Calculated properties

Formula, Space group, Case, experiment, Functional, Remark, Ionization potential [eV]
(100)-oriented Tl2AlInSe4 surface, I-42m, 4.0 Å thin film, -, DFT-r2SCAN, -, 5.87
CaCl2, -, "(001)-oriented film, ~10 Å thick, outermost Ca replaced by Mg", -, DFT-PBEsol, -, 7.49
(11-20)-oriented AlBN2 surface, P3m1, 4.3 Å thin film, -, DFT-r2SCAN, -, 5.14
tetradymite Bi2Te2S, -, "two-dimensional structure, 1 layer thick", -, DFT (LDA), -, 5.53
(110)-oriented NaCl-type NaH surface, -, 10.2 Å thin film, -, r2SCAN+D3(BJ), -, 4.35
BiBr3, C2/m, "sheet, 2 layers", -, HSE06@PBE, -, 7.64
(110)-oriented SnGe surface, F-43m, 4.3 Å film with H-terminated surfaces, -, DFT-PBEsol, -, 4.87
Cd2SSe, P3m1, "(11-20) surface, 8.4 Å film", -, DFT-PBEsol, -, 5.98
(110)-oriented Li3Cl2I surface, I4/mmm, 5.5 Å thin film, -, DFT-PBEsol, -, 6.72
SnSSe, P3m1, "two-dimensional structure, N = 5 layers", -, DFT (LDA), doubtful, 6.32
(110)-oriented NaNO2 surface, Imm2, 9.1 Å thin film, -, DFT-PBE, -, 5.72
(11-20)-oriented CuPt-type InGaAs2 surface, -, 10.6 Å thin film, -, DFT-r2SCAN, -, 5.14
4H-SnS2, P63mc, "sheet, 2 layers", "SnS2 (P-3m1): ionisation energy 6.44 eV (single crystal, 300 K, slight surface contamination, possible band bending, XPS)", PBE+D3(BJ), -, 6.70
(110)-oriented rock-salt PbSe surface, Fm-3m, 13.2 Å thin film, -, r2SCAN+rVV10, -, 4.81
WO2, -, sheet, -, MS2, -, 6.41
(010)-oriented brookite TiO2 surface, Pbca, 13.8 Å thin film, "TiO2 (anatase, I41/amd): ionisation energy 7.3 eV (valence band maximum relative to vacuum)", DFT-PBEsol, -, 7.78
(11-20)-oriented CdZnS2 surface, R3m, 5.9 Å thin film, -, HSE06@PBE, -, 6.66
BiSb3Se2Te4, Cm, "two-dimensional structure, N = 2 layers", -, PBEsol+D3(BJ), -, 4.92
(11-20)-oriented ZnSiN2 surface, P3m1, 9.2 Å thin film, -, PBE0@PBE, -, 6.55
InGaS2, R3m, "sheet, 1 layer", -, HSE06@PBE, doubtful, 7.08
Ga3Te2Se, Cm, "two-dimensional structure, 1 layer thick", -, DFT (LDA), -, 5.20
(11-20)-oriented InGa2Al2As5 surface, R3m, 6.1 Å thin film, -, DFT (LDA), -, 5.31
(11-20)-oriented CaTiO2Te surface, P3m1, 5.5 Å thin film, -, DFT-PBE, -, 4.34
HfSSe, -, "neutral point defect V_Hf (next to 4 S and 2 Se) in a sheet, 27-atom supercell", -, HSE06@PBE, doubtful, 6.68